Computed values

Formula, Functional, Equivalent SiO₂ thickness [nm]
"HfO2:Sn (3 nm, uncomplexed Sn) on SiO2 (1.1 nm)", PBEsol, 1.78